DFT results

crystal  symmetry  system  theory  result
Cd4SeTe3  Pm  -  r²SCAN  unit-cell parameter a 7.899 Å; lattice parameter b 4.565 Å; cell parameter along the c axis 15.13 Å
stannite Cu2ZnGeS4  I-42m, tetragonal  P_{Cu} center, substituted fraction x = 1/10  r²SCAN  unit-cell parameter a 5.254 Å; cell parameter along the c axis 10.97 Å; mean dopant–neighbour distance over the 4 closest atoms 2.394 Å; lattice volume change on a per-atom basis 2.160 %
TiPd9Te2  P4/mmm  -  r²SCAN  unit-cell parameter a 3.967 Å; cell parameter along the c axis 12.38 Å
Fe3CoNi4  R3m  Cu substituting for Ni (site 3 of 4), 6.25% Cu  PBEsol  unit-cell parameter a 2.455 Å; cell parameter along the c axis 48.53 Å; mean dopant–neighbour distance over the 12 closest atoms 2.469 Å; lattice volume change on a per-atom basis 0.088 %